DFT results

calcium magnesium manganese selenide (CaMg2MnSe4) (space group Fmmm), Bi_Se defect (next to 1 Ca, 4 Mg and 1 Mn), 1 in 16 / SCAN+rVV10 (remark: doubtful: the moment doesn't fit the electron count, so bands are partly filled on this k-mesh) / net spin moment of the cell 0.771 μB / largest spin moment on one atom 4.415 μB
Pd4Mg3Al intermetallic (space group Im-3m) / HSE06 / calculated band gap 0.00 eV
Y3Ni6Al2 intermetallic (space group Im-3m), Zr_Y defect, 1 in 12 / PET-OMAD-S (machine-learned potential) / substitution energy -0.01 eV
Ta2Ni5 intermetallic (space group Ibam), (110) slab, 11.0 Å film / HSE06 / density of states within about 0.2 eV of the Fermi level 0.454 states/eV per atom
iridium sulfide (Ir3S8) (space group R-3), Cl_S defect (4-fold site), 1 in 24 / PBEsol / density of states within about 0.4 eV of the Fermi level 0.242 states/eV per atom
Cr3N2 (space group C2/m), O substituting for N (site 2 of 3), 1 in 18 / r2SCAN+rVV10 / density of states within about 0.4 eV of the Fermi level 0.775 states/eV per atom
ScZr3Ru4 intermetallic (space group R-3m), Nb_Sc defect, 1 in 4 / HSE06 (remark: doubtful: it includes the strain energy of another functional's geometry) / substitution energy 0.84 eV
SrNi4SbAs2 (space group P4/mmm) / vdW-DF-cx / density of states within about 0.4 eV of the Fermi level 0.778 states/eV per atom
CoNi intermetallic (space group P-6m2), (11-20) slab, 3.7 Å film / BEEF-vdW / magnetic moment 1.28 μB per atom
Ti2RhC (space group R-3m), (11-20) surface, 7.4 Å film / HSE06 / density of states within about 0.2 eV of the Fermi level 0.441 states/eV per atom
In4Ga4PSb7 (space group Pm), Pb substituting for Ga (site 1 of 4), 1 in 8 / OFR2 / calculated gap between filled and empty levels 0.000 eV
Mg5Zn intermetallic (space group P4/mmm), (110) slab, 11.2 Å film / HSE06 (remark: doubtful: it includes the strain energy of another functional's geometry) / surface energy 0.74 J/m²
bismuth gallium oxide (BiGaO3) (space group P21/c), (001) slab, 3.8 Å film / HSE06 / ionization energy 6.71 eV
MgY2Al intermetallic (space group P4/mmm), Sn_Al defect, 1 in 8 / HSE06 / density of states within about 0.4 eV of the Fermi level 0.519 states/eV per atom
iron tin germanide (Fe13Sn2Ge) (space group P4/mmm) / PET-OMat-S (machine-learned potential) / volume 12.7 Å³ per atom
Ti5TaCo6 (space group Cmmm) / r²SCAN / formation energy -0.39 eV per atom